crystal; space group; system; theory; remark; result
Cu; Fm-3m; S migration by the interstitial mechanism, under 1 bar of S2, as if the solution stayed dilute and no compound formed; RPBE + harmonic transition-state theory on rescaled r2SCAN geometries and vibrations; "not checked against measurements; the small cell strains the saddle, raising its energy"; "base-10 logarithm of the permeability in atoms per meter per second at 100 °C -17.0; base-10 logarithm of the permeability in atoms per meter per second at 400 °C -1.4; base-10 logarithm of the permeability in atoms per meter per second at 800 °C 5.9"
IrO2; P42/mnm, #136; diffusion of interstitial F, in the fastest direction, along [001], under 1 bar each of HF and H2, as if the solution stayed dilute and no compound formed; r2SCAN + harmonic transition-state theory; not checked against measurements; "base-10 logarithm of the permeability in atoms per meter per second at 100 °C -49.9; base-10 logarithm of the permeability in atoms per meter per second at 400 °C -19.6; base-10 logarithm of the permeability in atoms per meter per second at 800 °C -5.5"
WN; Pm-3m, #221; diffusion of interstitial H, no tunneling, under 1 bar of H2, as if the solution stayed dilute and no compound formed; r2SCAN + harmonic transition-state theory; not checked against measurements; "base-10 logarithm of the permeability in atoms per meter per second at 100 °C -6.2; base-10 logarithm of the permeability in atoms per meter per second at 400 °C 5.3; base-10 logarithm of the permeability in atoms per meter per second at 800 °C 10.7"
RhSi; Pnma, #62; diffusion of interstitial O, in the fastest direction, along [010], under 1 bar of O2, as if the solution stayed dilute and no compound formed; r2SCAN + harmonic transition-state theory; "not checked against measurements; rough, as the barrier is comparable to kT"; "base-10 logarithm of the permeability in atoms per meter per second at 100 °C 12.3; base-10 logarithm of the permeability in atoms per meter per second at 400 °C 14.6; base-10 logarithm of the permeability in atoms per meter per second at 800 °C 15.7"
Ir; Fm-3m, #225; diffusion of interstitial S, under 1 bar of S2, as if the solution stayed dilute and no compound formed; RPBE + harmonic transition-state theory on rescaled r2SCAN geometries and vibrations; "not checked against measurements; the small cell strains the interstitial, raising its energy; the small cell strains the saddle, raising its energy"; "base-10 logarithm of the permeability in atoms per meter per second at 100 °C -66.6; base-10 logarithm of the permeability in atoms per meter per second at 400 °C -29.3; base-10 logarithm of the permeability in atoms per meter per second at 800 °C -11.9"
Ti; P63/mmc, #194; diffusion of interstitial F, in the fastest direction, nearly isotropic, under 1 bar each of HF and H2, as if the solution stayed dilute and no compound formed; RPBE + harmonic transition-state theory on rescaled r2SCAN geometries and vibrations; not checked against measurements; base-10 logarithm of the permeability in atoms per meter per second at 800 °C 14.4
ScAl; Pm-3m; F migration by the interstitial mechanism, under 1 bar of F2, as if the solution stayed dilute and no compound formed; r2SCAN+rVV10 + harmonic transition-state theory on rescaled r2SCAN geometries and vibrations; "not checked against measurements; beyond the dilute limit, so only a formal value"; "base-10 logarithm of the permeability in atoms per meter per second at 100 °C 46.7; base-10 logarithm of the permeability in atoms per meter per second at 400 °C 34.1; base-10 logarithm of the permeability in atoms per meter per second at 800 °C 28.3"
Al3Sc; Pm-3m; O migration by the interstitial mechanism, under 1 bar each of H2O and H2, as if the solution stayed dilute and no compound formed; PBEsol + harmonic transition-state theory on rescaled r2SCAN geometries and vibrations; "not checked against measurements; beyond the dilute limit, so only a formal value"; "base-10 logarithm of the permeability in atoms per meter per second at 100 °C 20.5; base-10 logarithm of the permeability in atoms per meter per second at 400 °C 20.4; base-10 logarithm of the permeability in atoms per meter per second at 800 °C 20.5"